- Sr6In2O (Fm-3m, cubic): DFT-HSE06 calculated VBM–CBM gap 0.00 eV
- Co3Si (P63/mmc, hexagonal): DFT-HSE06 calculated VBM–CBM gap 0.00 eV; vs experiment: Co3Si (phase not stated): band gap 0 eV (metallic, no gap)
- Pd3In2Sn3 (R-3m, rhombohedral), at a pressure of 20 GPa: optB88-vdW calculated VBM–CBM gap 0.00 eV
- CIN (Pmmn, orthorhombic), at a pressure of 1.5 GPa: DD-r2SCANH calculated VBM–CBM gap 6.16 eV